DFT results

Within DFT (r2SCAN), Ca<sub>2</sub>Bi<sub>2</sub>O<sub>7</sub> (space group C2/m, monoclinic) is found to have a lowest optical phonon at the zone centre (negative if imaginary) of -48.84 cm⁻¹, a mean electronic relative permittivity of 4.042 and a long-wavelength refractive index (mean over directions) of 2.010.

Mg3SnS4 (space group P4/mmm) (+5.4% shear strain between [100] and [001]) was studied in CHGNet 0.3.0 (machine-learned potential) (remark: without LO-TO splitting), where its highest zone-center phonon frequency equals 282 cm⁻¹.

Within hybrid DFT (HSE06), Rb<sub>2</sub>NaInBr<sub>4</sub> (space group P2/m, monoclinic) is found to have a calculated smallest direct gap of 3.844 eV.

Within TASK, Ag<sub>2</sub>CdSiS<sub>2</sub>Se<sub>2</sub> (space group Fmm2, orthorhombic) is found to have a hole mass (harmonic mean over directions) of 0.788 m_e.

Within DFT-LDA, CoAl (space group P4/mmm, tetragonal) is found to have a density of states within about 0.2 eV of the Fermi level of 0.460 states/eV per atom, a mean Fermi velocity of 3.065 10⁵ m/s, a Drude plasma energy (mean over directions) of 4.120 eV and a resistivity times mean free path, ρλ (mean over directions) of 16.80 10⁻¹⁶ Ω m².

Within PET-OMAD-S (machine-learned potential), TaTiSi<sub>4</sub> (space group C2/m, monoclinic) is found to have a formation energy of -0.5 eV per atom.

Within DFT (r2SCAN), Ruddlesden-Popper Ba<sub>2</sub>SnO<sub>4</sub> (uniaxially strained by -1% along [110]) is found to have a static dielectric constant of 17.

Sr<sub>3</sub>BiBr<sub>3</sub> (space group Pm-3m, cubic) was studied in hybrid DFT (HSE06), where its density equals 4.325 g/cm³, its mean distance to the nearest neighbour equals 3.244 Å, its lattice constant a equals 6.489 Å and its mean distance from the Bi site to its 6 nearest neighbours equals 3.244 Å.

Within SevenNet-l3i5+D3(BJ) (machine-learned potential), BaHfAs<sub>2</sub>O<sub>8</sub> (space group C2/m, monoclinic) (remark: without LO-TO splitting) is found to have a highest zone-center phonon frequency of 913 cm⁻¹.

Within SCAN, cubic perovskite BaCrO3 (space group Pm-3m) (remark: not the ground state) is found to have a density of states within about 0.2 eV of the Fermi level of 0.704 states/eV per atom, a spin polarisation near the Fermi level of 100 % and a largest spin moment on one atom of 2.094 μB.

Cu<sub>3</sub>TaS<sub>3</sub>Te (space group R3m, rhombohedral) was studied in AM05, where its formation energy equals -0.5 eV per atom.

Rb<sub>6</sub>Cl<sub>2</sub>I<sub>3</sub>Br (space group C2, monoclinic) was studied in MACE-MPA-0 (machine-learned potential), where its transverse speed of sound in a polycrystal equals 1.358 km/s and its elastic Debye temperature equals 126.8 K.

Within DFT (r2SCAN), IrIn<sub>6</sub> (space group P4/mmm, tetragonal) (pressure: 4 GPa) is found to have a change in volume of -5.603 %.

TaNi<sub>6</sub>Sn (space group P4/mmm, tetragonal) (biaxial ε<sub>∥</sub> = +2%, (110) plane) was studied in DFT-LDA, where its density of states within about 0.2 eV of the Fermi level equals 0.604 states/eV per atom.

Li<sub>2</sub>MgGeSe<sub>4</sub> (space group I-4, tetragonal) was studied in DFT (PBEsol), where its static dielectric constant equals 8.

Within DFT (PBEsol), Pt<sub>4</sub>AlGe<sub>3</sub> (space group Pm, monoclinic) is found to have a transverse speed of sound in a polycrystal of 2.242 km/s and an elastic Debye temperature of 297.3 K.

AlCu (space group P6/mmm, hexagonal) (uniaxially strained by -1.2% along [1-100]) was studied in EAM (force field) (remark: without LO-TO splitting), where its highest zone-center phonon frequency equals 377 cm⁻¹.

Within DFT (PBEsol), GdNi<sub>2</sub>B<sub>2</sub>C (space group I4/mmm, tetragonal) is found to have a volume of 11 Å³ per atom.

PtAg2Cu3 (space group P2/m) (on the lattice of NiAg2Cu3) was studied in SevenNet-l3i5 (machine-learned potential), where its lowest optical phonon at the zone centre (negative if imaginary) equals 61.85 cm⁻¹.

BaCu<sub>2</sub>Se<sub>2</sub> (space group P-3m1, trigonal) was studied in DFT (r2SCAN), where its lowest optical phonon at the zone centre (negative if imaginary) equals 41.25 cm⁻¹.

Within PET-OMat-S (machine-learned potential), Sc<sub>2</sub>RuCd<sub>2</sub> (space group I4/mmm, tetragonal) is found to have a formation energy of -0.4 eV per atom.

Sc<sub>2</sub>NbAlC (space group P4/mmm, tetragonal) (at the lattice parameters of Sc<sub>2</sub>ZrAlC) was studied in DFT (r2SCAN), where its resistivity times mean free path, ρλ (along c) equals 11.73 10⁻¹⁶ Ω m².

Within hybrid DFT (HSE06), Cs<sub>2</sub>TlInBr<sub>4</sub> (space group P2/m, monoclinic) is found to have a calculated smallest direct gap of 3.633 eV.

Within v2-sregTM, Na<sub>2</sub>AgAuSe<sub>2</sub> (space group P-6m2, hexagonal) (at the lattice parameters of Na<sub>2</sub>AgAuTe<sub>2</sub>) is found to have a density of states within about 0.2 eV of the Fermi level of 0.049 states/eV per atom.